compound & space group & theory & Debye temperature from elastic constants [K] \\
\hline
CdZnGeS4 & I-4 & PBEsol & 284.9 \\
NbCu & P4/mmm & BEEF-vdW & 328.5 \\
Ru$_2$Ni & I4/mmm & SOGGA & 533.8 \\
GaAlPN & P$\bar{4}$m2 & PBEsol & 541.4 \\
Pb$_3$Ge$_5$ & Amm2 & PBEsol & 169.5 \\
BeCd4Se5 & R3m & PBEsol & 194.2 \\
Ge$_3$C & P3m1 & GFN1-xTB (tight binding) & 311.8 \\
CaIn$_4$Sb$_2$ & C2/m & PET-MAD-S 1.6 (machine-learned potential) & 151.9 \\